Ti7CrAl4N4 (space group P63mc) / r²SCAN / bulk modulus B: 161 GPa
cubic Mn<sub>3</sub>O<sub>2</sub>(OH)<sub>2</sub> (space group I2<sub>1</sub>3, No. 199) / r2SCAN+U / formation energy: -1.62 eV atom⁻¹
La2Co4Cu5Ag (space group Pmmm), double counting: fixed, bands: r2scan, kelvin: 600 / r2SCAN+DMFT at 600 K with a fixed double counting / spectral weight on magnetic ions normalised to the total at the poorer edge of the DMFT energy gap, assigned 0 if there is no gap or a broad band sets it: 0.00 %
RuSbTe4 (space group P63/mmc) / r2SCAN+rVV10 (remark: the magnetic order is undecided) / total magnetic moment per atom: 0.07 Bohr magnetons per atom
orthorhombic NiCuSi<sub>2</sub> (space group Cmm2, No. 35) / r²SCAN / total magnetic moment per atom: 0.00 Bohr magnetons per atom
monoclinic Mg<sub>5</sub>CdO<sub>6</sub> (space group C2/m, No. 12) / HSE / computed energy band gap: 4.55 eV
orthorhombic Fe<sub>2</sub>V<sub>2</sub>O<sub>7</sub> (space group Fdd2, No. 43) / r2SCAN+U / maximal altermagnetic spin-splitting energy: 0.53 eV / average AM spin splitting: 0.095 eV / energy by which the lowest altermagnetic ordering is favored over its best non-AM competitor: 1.1 meV per magnetic atom
orthorhombic ZnZrWO<sub>6</sub> (space group Pbcn, No. 60) / r2SCANh / V/N: 11.5 Å3/atom
tetragonal CoPd<sub>6</sub>AuSe<sub>4</sub>S<sub>4</sub> (space group P-4, No. 81) / GGA-PBEsol (remark: the magnetic order is undecided) / largest local moment: 0.50 μ_B / μ_0M_s: 0.00 T / magnitude of the spin polarisation P at the Fermi energy: 0.00 % / ferromagnetic stabilization energy relative to the lowest competing magnetic order: -1 meV per magnetic atom
monoclinic MnFeXeF<sub>8</sub> (space group P2/m, No. 10) / r2SCAN+rVV10 / V/N: 17.2 Å3/atom
CaZn3S4 (space group Pmn21) / r²SCAN / total magnetic moment per atom: 0.00 Bohr magnetons per atom
CaSn2 (space group R-3m) / r2SCAN+rVV10 / total magnetic moment per atom: 0.00 Bohr magnetons per atom